formula; system; functional; remark; Ga segregation energy relative to the film centre, negative when favourable [eV per Ga]
self-supporting (101)-cut sheet of tetragonal anatase (I41/amd) TiO₂ made up of 6 layers of cations; p(2×1), clean surfaces, 2 Ga on Ti sites plus 1 O vacancy per 39 Å², dopants one cation layer below the surface; r2SCAN on r2SCAN+rVV10 geometries; the same calculation in r2SCAN+rVV10 missed its lab check; -0.003